Calculated properties

compound	system	method	remark	ΔE<sub>seg</sub> for the most stable segregation site, bulk Rh substitutional reference (negative = attractive) [eV]
Al at the Σ9 (114)[1-10] symmetric tilt grain boundary in fcc Rh	one solute atom per 1.23 nm²	RPBE	the same calculation in r2SCAN missed its lab check	-0.16